First-principles data

At the DFT (r2SCAN) level, CrV4W (#123) (remark: without LO-TO splitting) shows a top optical phonon of 299 cm-1. According to DFT-PBEsol, ordered Ge2.5Si0.5C (#160) (remark: without LO-TO splitting) has a top optical phonon of 659 cm-1.